Calculated properties

Formula, Symmetry, Case, Theory, Distance between the Si-C neighbours that the load stretches most (at 0% tensile strain) [Å], Distance between the Si-C neighbours that the load stretches most (at 1% tensile strain) [Å], Distance between the Si-C neighbours that the load stretches most (at 2.5% tensile strain) [Å], Distance between the Si-C neighbours that the load stretches most (at 5% tensile strain) [Å], Distance between the Si-C neighbours that the load stretches most (at 7.5% tensile strain) [Å], Distance between the Si-C neighbours that the load stretches most (at 10% tensile strain) [Å]
silicon carbide (SiC), "F-43m, no. 216", "under uniaxial tension along [210], all other stress components relaxed", r²SCAN, 1.886, 1.892, 1.904, 1.923, 1.946, 1.970